First-principles data

Formula; Symmetry; Functional; Volumetric mass density [g/cm3]; Energy relative to competing phases [meV/atom]; Cohesive energy Ec [eV/atom]
MoBr6Cl2; P21/m; r²SCAN; 3.65; 46; 2.27